Within r2SCAN, cubic Y$_{2}$RuIr (Fm$\bar{3}$m, no. 225) is found to have a bulk modulus of 132 GPa.
Within r2SCAN, trigonal CsTa16C8P4Se8 (P3m1, trigonal) is found to have a bulk modulus of 63 GPa.
orthorhombic Pd$_{5}$In$_{2}$Ge (Pbam, no. 55) was studied in r2SCAN, where its bulk modulus equals 142 GPa.
Within r2SCAN, cubic Pb$_{2}$RhTaO$_{6}$ (Fm$\bar{3}$m, no. 225) is found to have a bulk modulus of 193 GPa.
trigonal Hf$_{6}$N$_{7}$ (P$\bar{3}$m1, no. 164) was studied in r2SCAN, where its bulk modulus equals 250 GPa.
tetragonal TlAgI$_{2}$ (I4/mcm, no. 140) was studied in r2SCAN, where its bulk modulus equals 21 GPa.
Within r2SCAN, Ni6Cd2TlSn2 (R-3m) is found to have a bulk modulus of 115 GPa.
tetragonal LaBi$_{2}$O$_{4}$I (P4/mmm, no. 123) was studied in r2SCAN, where its bulk modulus equals 66 GPa.
Li3SbSe4 (Pmn21) was studied in r²SCAN+rVV10, where its bulk modulus equals 27 GPa.
tetragonal Sc$_{2}$ON (I4$_{1}$/amd, no. 141) was studied in r2SCAN, where its bulk modulus equals 201 GPa.
Within r2SCAN, orthorhombic CoSbTe (Pmn2$_{1}$, no. 31) is found to have a bulk modulus of 100 GPa.
hexagonal ordered Hf$_{0.5}$Ti$_{0.5}$N (P6$_{3}$/mmc, no. 194) was studied in r2SCAN, where its bulk modulus equals 266 GPa.
Within r2SCAN, triclinic Ca$_{12}$Ga$_{8}$Al$_{3}$Si$_{12}$AsN$_{36}$ (P1, no. 1) is found to have a bulk modulus of 170 GPa.
monoclinic BiGaO$_{4}$ (P2/c, no. 13) was studied in r2SCAN, where its bulk modulus equals 174 GPa.
cubic Li$_{3}$SF (Pm$\bar{3}$m, no. 221) was studied in r2SCAN, where its bulk modulus equals 57 GPa.
Within r²SCAN+rVV10, Hf3Zr3O10Se2 (Pc) is found to have a bulk modulus of 188 GPa.
triclinic ZnMn$_{12}$Al$_{7}$Si$_{11}$O$_{44}$(AsO$_{4}$) (P1, no. 1) was studied in r²SCAN+U, where its bulk modulus equals 171 GPa.
tetragonal ZrZnGa$_{2}$ (P4$_{2}$/mmc, no. 131) was studied in r2SCAN, where its bulk modulus equals 112 GPa.
rhombohedral KBa$_{4}$Sr$_{3}$Bi$_{3}$Te$_{3}$ (R3, no. 146) was studied in r²SCAN+rVV10, where its bulk modulus equals 28 GPa.
Ba2ZrNbO6 (R-3m) was studied in r2SCAN, where its bulk modulus equals 129 GPa.
ThO (Fm-3m) was studied in r²SCAN+rVV10, where its bulk modulus equals 178 GPa.
hexagonal Ge$_{2}$Nb$_{9}$S$_{6}$ (P$\bar{6}$2m, no. 189) was studied in r2SCAN, where its bulk modulus equals 121 GPa.
monoclinic Ta$_{3}$ZnSi$_{5}$ (C2, no. 5) was studied in LDA, where its bulk modulus equals 195 GPa.
Within r2SCAN, hexagonal Y$_{2}$Th$_{3}$Sn$_{3}$ (P6$_{3}$/mcm, no. 193) is found to have a bulk modulus of 71 GPa.
Within r2SCAN, tetragonal NaHf$_{2}$V$_{2}$Ge$_{2}$O (P4/nmm, no. 129) is found to have a bulk modulus of 111 GPa.
Within r2SCAN, tetragonal Zr$_{3}$Ge (I$\bar{4}$, no. 82) is found to have a bulk modulus of 114 GPa.
triclinic Pa$_{2}$GeO$_{6}$ (P$\bar{1}$, no. 2) was studied in r²SCAN+rVV10, where its bulk modulus equals 107 GPa.
Within r2SCAN, rhombohedral In(IO$_{3}$)$_{3}$ (R$\bar{3}$, no. 148) is found to have a bulk modulus of 33 GPa.
Within r2SCAN, tetragonal Ti$_{2}$Ru$_{2}$Au$_{2}$Al (I4/mmm, no. 139) is found to have a bulk modulus of 200 GPa.
triclinic TlBi$_{15}$O$_{8}$F$_{32}$ (P1, no. 1) was studied in r²SCAN+rVV10, where its bulk modulus equals 57 GPa.
rhombohedral MgZrN$_{2}$ (R$\bar{3}$m, no. 166) was studied in r2SCAN, where its bulk modulus equals 190 GPa.
rhombohedral BaMgTe$_{2}$ (R$\bar{3}$m, no. 166) was studied in r²SCAN+rVV10, where its bulk modulus equals 40 GPa.